- KAu$_2$PSe$_4$ [I222]: PBEsol reciprocal of the direction-averaged inverse hole effective mass 0.389 m_e
- ordered Cu$_2$Sn$_{0.5}$Si$_{0.5}$S$_3$ [Cm], -2.4% isotropic strain within the (001) plane: r2SCAN atomic volume 18.1 Å³/atom
- Sc$_2$ZrO [Cmmm]: HISS calculated band-gap energy 0.00 eV
- TaCu2 [I4/mmm]: BEEF-vdW lowest zone-center optical phonon frequency (negative if imaginary) 132.7 cm-1
- SrAgSi [I-4m2]: PET-MAD-S 1.6 (machine-learned potential) incompressibility 54 GPa
- WGe [P4/nmm]: vdW-DF3-opt2 atomic volume 15.3 Å³/atom
- ordered Sn$_{0.125}$Si$_{0.875}$ [P3m1], +3.6% isotropic strain within the (0001) plane: GFN1-xTB (tight binding) atomic volume 24.4 Å³/atom
- TiPtPd$_2$ [Cmcm]: EAM (force field) Hill shear modulus 42.38 GPa, Young's modulus (Voigt–Reuss–Hill average) 118.2 GPa, Poisson's ratio from the Hill-averaged bulk and shear moduli 0.394, polycrystalline longitudinal elastic wave velocity v$_l$ 4.467 km s⁻¹, transverse sound velocity v$_t$ of the polycrystalline aggregate 1.870 km s⁻¹, Debye characteristic temperature from elastic data 251.9 K
- GaAlPAs [R3m], -3% uniaxial strain along [0001], other dimensions held: r2SCAN average nearest-neighbor distance 2.359 Å, minimum distance from As to its nearest neighbors 2.406 Å, maximum distance from As to its first-shell neighbors 2.410 Å
- Ba$_4$SbBr$_5$ [Immm]: LDA calculated band-gap energy 1.18 eV
- La$_2$PtPdP$_2$ [P$\bar{6}$m2], +1% isotropic strain within the (0001) plane: SOGGA atomic volume 20.4 Å³/atom
- Cd$_2$Pb$_2$SnS$_5$ [R3m]: PBEsol+U calculated band-gap energy 0.55 eV